First-principles data

1. amorphous Ga-Zn oxide (Ga:Zn = 1:1), Ga atom (bonded to 4 O; to 5 O without the defect; 2.10 Å from the defect) at an O vacancy holding one H (charge +1; as H on metal; the missing O was bonded to 1 Ga and 3 Zn; nearest metals Zn at 2.0 Å, Zn at 2.0 Å, Ga at 2.1 Å, Zn at 2.1 Å and Ga at 3.2 Å): LAK on r2SCAN geometries (remark: such values missed their lab check; a learned potential made the glass) gallium-71 quadrupolar coupling C_Q -20.7 MHz
2. Pca21 Sr:HfO2 (6.25% Sr on the cation sublattice, 3.12% compensating V_O on the O sublattice, dopants filling adjacent (001) cation planes in sequence), Hf30Sr2O62 cell at zero stress, coherent polarization reversal in which polar layers become spacers and vice versa: HSE06 on r2SCAN+rVV10 geometries computed bandgap (at the transition state) 5.47 eV
3. a-InZnO (In:Zn = 1:5), Zn atom (with a share of the trapped electrons; neighbours O at 1.97, 2.03 and 2.10 Å; nearest metal Zn at 2.56 Å; 1.56 Å from the defect) at an O vacancy (charge 0; the missing O was bonded to 4 Zn; nearest metals Zn at 1.6 Å, Zn at 1.7 Å, Zn at 1.8 Å, Zn at 2.5 Å and In at 3.0 Å): r2SCAN (remark: not checked against measurements; a learned potential made the glass; it may ionize in a larger cell; with the core hole its sign may differ) initial-state zinc 1s core-electron binding energy minus its mean value in the film without defects 0.83 eV, initial-state Zn 1s core-level shift (CLS) from the same atom's binding energy in the pristine structure 1.03 eV
4. otherwise H-covered 3C-SiC(001)-2×1, reaction H2(g) + Cl* → H* + HCl(g) (exchange with a surface group; the two bonds swap partners) at a surface Si atom, a neighbouring Si bears H, 1.52 nm² cell: r2SCAN+rVV10 d(H-Si) of the new bond, product 1.49 Å
5. adsorbed Ni(CH2CHCH2) on Si-terminated NiSi2(111) carrying 15.6 pre-adsorbed Ni per nm², simulation cell of 1.15 nm² in the surface plane: rev-vdW-DF2 shortest bond from adsorbate Ni to surface Ni 2.33 Å, shortest adsorbate-to-substrate Ni–Si bond distance 2.50 Å, shortest adsorbate-to-substrate C–Ni bond distance 2.05 Å, longest Ni-C bond length in the adsorbate 2.03 Å, longest C-H bond length in the adsorbate 1.10 Å, longest C-C bond length in the adsorbate 1.45 Å
6. zirconium nitride (Fm-3m), relaxed [111] tensile loading at a fixed hydrostatic pressure of 8 GPa, with the pressurized crystal as the stress and strain reference: r2SCAN (remark: past the first instability in r2SCAN) enthalpy change ΔH at a tensile strain of 37.5% 1473.4 meV atom⁻¹, enthalpy change ΔH at a tensile strain of 40% 1643.0 meV atom⁻¹, enthalpy change ΔH at a tensile strain of 42.5% 1814.4 meV atom⁻¹, enthalpy change ΔH at a tensile strain of 45% 1985.1 meV atom⁻¹, enthalpy change ΔH at a tensile strain of 47.5% 2151.8 meV atom⁻¹
7. H3PO4-mediated Si–O bond cleavage of Si(OH)3-OH in water, 1 M etchant, 6 more waters treated explicitly, associative channel, distinct from the lowest-lying path found: LC-ωPBE-D3(BJ)/SMD//B3LYP-D4 (remark: this method missed its lab check) Gibbs energy of activation at 25 °C taken as the largest increase from the reactants or any preceding minimum 68.3 kJ/mol
8. zirconium silicate (I4_1/amd), diffusion of the N_O-V_O complex, path: the lowest for long-range travel, charge -1: PBEsol (remark: a rival form or path lies close; not checked against measurements) minimum eigenvalue of ΔP_ij = P_ij(saddle) − ⟨P_ij(ground state)⟩, averaged over orientations, P being the elastic dipole tensor (positive for expansion) 8.5 eV, intermediate principal component of the activation elastic dipole, saddle point minus orientation-averaged ground state (positive if it expands the crystal) 8.8 eV, ΔP_max, largest principal elastic dipole of the transition state after subtracting the orientation-averaged ground-state dipole (positive for dilatation of the crystal) 17.9 eV
9. fluorine in-diffusion at Mo(100), 1.3 F/nm², most stable site at depth ≤ 2.15 Å → most stable site at 2.15–4.3 Å depth: rev-vdW-DF2 + harmonic transition-state theory (remark: not checked against measurements) log₁₀(k/s⁻¹) at 200 °C 3.6, log₁₀(k/s⁻¹) at 300 °C 5.1, log₁₀(k/s⁻¹) at 400 °C 6.1
10. diamond(100)-(2×1):H (one H on each dimer atom) with 1.0 HF/nm² adsorbed, lateral cell area of 1.01 nm²: RPBE//r2SCAN+rVV10 (remark: a rebuilt layer, which a real surface needn't reach; r2SCAN+rVV10 missed its lab check on level shifts) surface-modification-induced change in vacuum level relative to the electrostatic potential at the slab center 0.23 eV
11. reaction Al(C2H5)3* → Al(C2H5)2* + C2H5* on Al-terminated Al3Ta(110) precovered with 7.2 CH3 per nm², simulation cell of 1.4 nm² in the surface plane: r2SCAN+rVV10//rev-vdW-DF2 (remark: the same calculation in rev-vdW-DF2 missed its lab check on clean surfaces' barriers; the layer has a lower arrangement that the search missed; only an estimate, as no saddle converged) transition-state energy referenced to the vapour-phase reactant 0.86 eV
12. the reaction SiH3Cl* → SiH3* + Cl* on Co/Si-terminated CoSi(100) precovered with 8.5 Cl per nm², 1.17 nm² cell: rev-vdW-DF2 (remark: this method missed its lab check on clean surfaces' barriers; the saddle has no imaginary mode on a rigid slab; the layer rearranges into a higher form than its reference, and a lower one may exist; it binds differently on the clean surface) ΔE_a,app (covered − clean), with gas-phase reference states 4.15 eV